DFT results

## FeB-type hafnium monosilicide (Pnma, orthorhombic), +1% biaxial strain parallel to (100)
DFT (r2SCAN) results
lowest optical phonon at the zone centre (negative if imaginary): 106.7 cm⁻¹

## tetragonal YLuCuO₂ (I4mm, tetragonal)
DFT (r2SCAN) results
lowest optical phonon at the zone centre (negative if imaginary): 65.69 cm⁻¹